crystal  symmetry  system  method  remark  result
pristine Cu(111)  -  reaction CF3C2H4SH → C3H4F3S* + H* (by C-H scission), surface cell area 0.88 nm², p = 10 Pa  transition-state theory on rev-vdW-DF2//r²SCAN+rVV10  this method missed its lab check on sticking probabilities; with estimated vibrations  log10 of the rate constant of the reaction from the adsorbed state in s⁻¹ (250 °C) -0.4
elementary step *PH → *H + *P on Rh(111)  -  -  rev-vdW-DF2  not checked against measurements  reaction energy (each species adsorbed separately) -0.59 eV
a (110) superlattice of rutile TiO2 and SnO2  -  3 and 1 cation planes in turn, stress-free, space group P1, the ideal rutile cell's axes a ≤ b  DFT-LDA  not checked against measurements; the rutile cell can't hold a distortion that may lower it  lattice constant a 4.606 Å; lattice constant b 4.615 Å; lattice constant c 2.990 Å; volume per formula unit 31.78 Å³; largest deviation of a cell angle from 90° 0.6 degrees
monoclinic (P21/c) Hf0.5Zr0.5O2 with Sn on 6.25% of the cation sites  -  stress-free, one quasi-random Hf15Zr15Sn2O64 cell  DFT-LDA  not checked against measurements  mean optical permittivity 5.13
a free-standing (011) film of 5 cation layers cut from polar orthorhombic (Pca21) ZrO2  -  polar axis c, bare  r²SCAN+rVV10  not checked against measurements; it may have no barrier to the lower form; only metastable  mean bond length of O bound to 2 cations (at the polarization's negative face) 2.01 Å; mean Bader charge of O bound to 2 cations (at the polarization's negative face) -1.24 e; mean bond length of O bound to 3 cations (at the polarization's negative face) 2.13 Å; mean Bader charge of O bound to 3 cations (at the polarization's negative face) -1.32 e
antipolar orthorhombic (Pbca) HfO2  -  clamped to the polar phase's (011) plane at +2% biaxial strain, in its own lowest orientation  HSE06 on r²SCAN+rVV10 geometries  not checked against measurements  highest filled level relative to the polar Pca21 film's (aligned at the anions) -0.08 eV; lowest empty level relative to the polar Pca21 film's (aligned at the anions) -0.24 eV
HfF4 in the amorphous phase  -  reaction Hf* + F* + HNMe2(g) → Hf(NMe2)* + HF(g) at a top Hf atom (originally bonded to 6 F), surface unit cell of 1.39 nm²  RPBE//r²SCAN+rVV10  not checked against measurements; one site of one small amorphous model  reaction energy of the ligand's uptake 1.19 eV
Al  Fm-3m  -  r²SCAN with spin–orbit coupling  not checked against measurements  product ρλ of resistivity and mean free path (constant mean free path) 5.32 ×10⁻¹⁶ Ω m²
α-cristobalite SiO2(101) surface with a single-silanol density of 4.9 nm⁻²  -  reaction O-Ru(EtCp)* + H2O + H2O → O-Ru(OH)* + EtCpH + H2O (co-reactant's ligand exchange; following O-H* + Ru(EtCp)(dmpd) → O-Ru(EtCp)* + Hdmpd; the grafted Ru is bonded to one O and one OH of the surface; dmpd = 2,4-dimethylpentadienyl), surface cell area 1.63 nm²  transition-state theory on RPBE//r²SCAN+rVV10  r2SCAN+rVV10 missed its lab check on barriers; a lower path may exist; a spin crossing wasn't calculated; the products lie above the transition state  log10 of the rate constant of crossing the barrier in s⁻¹ (from the adsorbed state, 100 °C) -1.8; log10 of the rate constant of crossing the barrier in s⁻¹ (from the adsorbed state, 200 °C) 1.2; log10 of the rate constant of crossing the barrier in s⁻¹ (from the adsorbed state, 300 °C) 3.2; log10 of the rate constant of crossing the barrier in s⁻¹ (from the adsorbed state, 400 °C) 4.6
Ir(111) slab with a p(2×2) array of O adatoms in threefold fcc positions (¼ monolayer)  -  C atom (in C4H12NSi; bonded to 3 H and Si; one of 2 alike) of reacted SiMe3(NMe2) (split into C4H12NSi (on Ir and O) and CH3 (on O)), surface coverage 0.98 nm⁻²  r²SCAN ΔSCF on r²SCAN+rVV10 geometries  not checked against measurements; other products may be lower; the hole is probably overscreened in this small cell  core-level C 1s binding-energy shift (relative to C bonded to 3 H and Si in gaseous SiMe3(NMe2), after adding the adsorbate-free surface's work function) 0.19 eV; final-state (screening) part of the C 1s shift (relative to C bonded to 3 H and Si in gaseous SiMe3(NMe2), after adding the adsorbate-free surface's work function) -1.78 eV
aqueous-phase [Sn(C2H8NO)(OH)(H2O)2]2+  -  seesaw, singlet, ligand bound by 1 alcohol OH, protonated at amine N and coordinated alcohol O; ligand, in any protonation state: ethanolamine  B3LYP-D4/C-PCM with 12 explicit outer waters  -  mean bond length from Sn to the ligand's alcohol OH 2.557 Å; mean bond length from Sn to hydroxide 2.100 Å; mean bond length from Sn to water 2.348 Å; number of hydrogen bonds donated to the outer waters 8; number of hydrogen bonds accepted from the outer waters 1
OH-terminated amorphous Al2O3 (7.2 OH nm⁻²)  -  reaction AlMe3 → AlMe2* + Me* (AlMe3 = trimethylaluminium) at a full inhibitor layer of aniline (bound by aniline + OH* → C6H6N* + H2O; 4.5 per nm²), surface cell area 1.11 nm², p = 10 Pa  transition-state theory on rev-vdW-DF2//r²SCAN+rVV10  not checked against measurements; from a constrained structure, not a true saddle; in the adsorbed product the ligand only bridges to the surface; one patch of a glass that a learned potential made; the product can fall back, so it assumes a further step that takes 1 s; the slab has a lower form; with estimated vibrations  log10 of the net rate per site in s⁻¹, ignoring competing reactions (150 °C) -36.3; log10 of the net rate per site in s⁻¹, ignoring competing reactions (250 °C) -32.3; log10 of the net rate per site in s⁻¹, ignoring competing reactions (350 °C) -29.7
polar orthorhombic (Pca21) ZrO2 with Ni on 3.12% of the cation sites and compensating vacancies on 1.56% of the O sites  -  stress-free, one quasi-random Zr31NiO63 cell  DFT-LDA  not checked against measurements  Hill bulk modulus 217 GPa; Hill shear modulus 102 GPa
otherwise H-covered Si(001)-2×1  -  reaction SnCl4(g) → SnCl3* + Cl* (dissociative adsorption; SnCl3 goes to the Ge atom and Cl to the Si atom) at neighbouring atoms of two dimers in one row (bare Si and bare Ge), 2.36 nm² cell  r²SCAN+rVV10  -  zero-point correction to the adsorption energy before reaction 0.00 eV; zero-point correction to the reaction energy (from the separated reactants to the product) 0.03 eV
AlN(10-10) slab with a single H adsorbed on every top-layer N and a single NH2 on every top-layer Al  -  band of the Al-N stretch of NH2 bonded to Al (mixed with the motion of the slab's own bonds; one mode per cell) at the reacting site after the step N-H* + HfCl4 → N-HfCl3* + HCl, 0.9 nm² supercell  rev-vdW-DF2  not checked against measurements; the product may have lower forms  infrared intensity (per cell, field normal to the surface) 21 km/mol
SiC  P63mc  4H polytype, in tension along [2-1-10], other stresses relaxed  GGA-PBEsol  -  true tensile stress (at 15% tensile strain) 46.4 GPa; true tensile stress (at 17.5% tensile strain) 50.0 GPa; true tensile stress (at 20% tensile strain) 52.7 GPa; true tensile stress (at 22.5% tensile strain) 54.5 GPa; true tensile stress (at 25% tensile strain) 55.5 GPa; true tensile stress (at 27.5% tensile strain) 55.9 GPa
one hydrogen atom introduced into the amorphous Ti60Ni40 structure  -  not ZPE-corrected, mean across cells  PBEsol on rescaled r²SCAN geometries  the same calculation in r2SCAN missed its lab check on diffusion barriers; for H in metallic glasses such barriers are mostly above the measured ones; a learned potential made the glass  activation energy of permeation (per atom, from H2 gas) -0.27 eV; activation energy of diffusion 0.62 eV
amorphous InGaZnO4 of low density (5.53 g/cm³)  -  Zn atom (bonded to 4 O; 2.50 Å from the defect) at interstitial H (charge -1; as a hydroxyl; nearest metals Zn at 2.5 Å, Zn at 2.5 Å, In at 2.6 Å, Ga at 2.7 Å and Ga at 2.9 Å)  HSE06 on r²SCAN geometries  such values missed their lab check; a learned potential made the glass; metals trap two of the electrons, and in HSE06 such forms are almost never as stable as charge +1  quadrupole coupling C_Q of ⁶⁷Zn -15.4 MHz
the aqueous cleavage of the Si-Ge bond of SiH2(GeH3)-GeH3 (a cluster model of SiGe) by HF with acetic acid  -  3 further explicit waters, etchant at 1 mol/L, its parts already together, associative path  ωB97M-V/SMD//B3LYP-D4  this method missed its lab check  electronic energy of the reactant complex relative to the separated reactants -24.0 kJ/mol; electronic energy of the first transition state relative to the separated reactants (Si-F forms and 2 H transfers) 23.8 kJ/mol; electronic energy of the first intermediate relative to the separated reactants (adduct) 14.9 kJ/mol; electronic energy of the second transition state relative to the separated reactants (Si-Ge breaks) 39.9 kJ/mol; electronic energy of the second intermediate relative to the separated reactants (with the bond broken and a new group on the center) 31.4 kJ/mol; electronic energy of the third transition state relative to the separated reactants (H transfer) 36.9 kJ/mol
the aqueous reaction H3PO4 + SiF2(OH)2 → H2O + SiF2(OH)(OP(O)(OH)2)  -  undissociated molecules at 1 mol/L in pure water, no explicit solvent  DLPNO-CCSD(T)/CBS//B3LYP-D4 plus ωB97M-V/SMD solvation  checked against only a few measurements  Gibbs energy of reaction at 25 °C 19.3 kJ/mol
amorphous Ga-Zn mixed oxide with a molar Ga-to-Zn ratio of 1:2  -  O atom (bonded to 4 Zn; 2.86 Å from the defect) at an O vacancy holding two H (charge 0; as two H on metals; the missing O was bonded to 1 Ga and 3 Zn; nearest metals Zn at 1.6 Å, Ga at 1.9 Å, Zn at 1.9 Å, Zn at 3.0 Å and Zn at 3.2 Å)  HSE06 on r²SCAN geometries  such values missed their lab check; a learned potential made the glass  quadrupole coupling C_Q of ¹⁷O 1.74 MHz
sulfur–krypton neutral-atom pair in isolation  -  lowest electronic state located, positive if the negative end points away from Kr  scalar-relativistic r²SCAN  -  dipole moment (1.8 Å apart) 3.38 D; dipole moment (2 Å apart) 3.47 D; dipole moment (2.2 Å apart) 3.34 D; dipole moment (2.4 Å apart) 1.69 D; dipole moment (2.6 Å apart) 1.31 D; dipole moment (2.8 Å apart) 0.95 D
amorphous Ga-Zn oxide (Ga:Zn = 5:1)  -  O atom (bonded to 2 Ga and 1 Zn; to 3 Ga and 1 Zn without the defect; 2.51 Å from the defect) at an O vacancy holding two H (charge +2; as one H on metal and a hydroxyl; the missing O was bonded to 2 Ga and 2 Zn; nearest metals Ga at 1.8 Å, Zn at 2.2 Å, Ga at 2.3 Å, Zn at 2.5 Å and Ga at 3.2 Å)  r2SCAN meta-GGA  such values missed their lab check; a learned potential made the glass  quadrupole coupling C_Q of ¹⁷O 5.47 MHz; field-gradient asymmetry η 0.41
gaseous La(NH2)3  -  -  PBE0-D3(BJ)  -  dipole moment 0.06 D; HOMO energy -6.14 eV; calculated HOMO-LUMO gap 5.07 eV; zero-point energy 186.2 kJ/mol; standard entropy at 298 K 363 J/(mol K); harmonic wavenumber of the strongest infrared band 486 cm-1